DFT results

| Crystal | Symmetry | Functional | Remark | Formation energy [eV/atom] |
|---|---|---|---|---|
| Mo$_{4}$GeSn$_{3}$ | P$\bar{6}$m2 | r²SCAN | - | 0.3 |
| Hf4S2Se5Te | P3m1 | r²SCAN | doubtful: it includes the strain energy of another functional's geometry | -1.5 |